Calculated properties

[PBEsol] Hf2Zr2O (space group P4/mmm): elastic modulus C33 = 216.7 GPa, elastic modulus C44 = 87.91 GPa, ν_H = 0.276, polycrystalline P-wave velocity = 4.848 km s⁻¹, polycrystalline shear wave velocity = 2.697 km s⁻¹, Debye characteristic temperature from elastic data = 341.7 K
[r2SCAN] Ba2CoAuN (space group P4/mmm), at 1.5 GPa: relative volume change = -2.233 %
[r2SCAN] orthorhombic AlGaNbTi (space group Pmmm, No. 47), +2% equibiaxial strain in (100): lattice parameter along the a axis = 3.795 angstrom, b lattice parameter = 4.084 angstrom, lattice parameter c = 4.170 angstrom, D_calc = 6.103 g/cm3, avg. NN distance r_NN = 2.787 angstrom, shortest Al–X distance (X in the first shell) = 2.787 angstrom
[revTPSS] GaSb: calculated energy gap = 0.19 eV; vs observed: band gap 0.68 eV (sphalerite, 298 K)